First-principles data

PBE0@PBE gives smithsonite (zinc carbonate) (-0.8% biaxial strain parallel to (0001)) a calculated minimum direct band gap of 7.752 eV.

GGA-PBEsol predicts that TiLa2PbO6 (space group R-3, rhombohedral) has a calculated minimum direct band gap of 2.087 eV.

GGA-PBE gives TiCoSi (space group P-62m) (-1% uniaxial strain along [1-100]) a length of lattice vector a of 5.982 angstrom, a unit-cell edge length c of 3.725 angstrom, a D_calc of 5.787 g/cm^3, an average nearest-neighbor distance of 2.405 angstrom, a shortest Ti nearest-neighbour distance of 2.567 angstrom and a maximum first-shell bond length around titanium of 3.089 angstrom.

GGA-PBEsol gives ordered SnS0.5Te0.5 (space group Pm, monoclinic) (-0.75% biaxial strain parallel to (010)) an atomic volume of 28.7 Å^3/atom.

GGA-PBE gives GaAlAg2Se4 (space group Ama2, orthorhombic) a ΔE relative to the I-4 configuration of 73.77 meV/atom.

LDA (VWN) gives RuTiSr2O6 (space group P4/mmm, tetragonal) (+3% biaxial strain parallel to (001)) an electronic density of states near the Fermi level (within about 0.2 eV) of 0.338 states/eV per atom.

LDA gives SnPb5CaGeO2 (space group Amm2, orthorhombic) an atomic volume of 23.1 Å^3/atom.

LDA gives AlSnCu (space group Fmmm, orthorhombic) a calculated bandgap energy of 0.00 eV.

LDA gives Sn2Li7 (space group Cmmm, orthorhombic) (under uniaxial strain of +1% in the [010] direction) an electronic density of states near the Fermi level (within about 0.4 eV) of 0.167 states/eV per atom.

GGA-PBE predicts that CdZnSSe (space group P3m1) has an electron effective mass m* of 0.10 m_e.

r²SCAN predicts that MoTaHfC3 (space group C2/c, monoclinic) (remark: doubtful: it includes the strain energy of another functional's geometry) has a ΔE relative to the Imm2 configuration of 0.377 meV/atom.

GGA-PBEsol gives MoTiN2 (space group R-3m, rhombohedral) an electronic density of states near the Fermi level (within about 0.2 eV) of 0.552 states/eV per atom and an average band velocity magnitude at EF of 5.386 10⁵ m/s.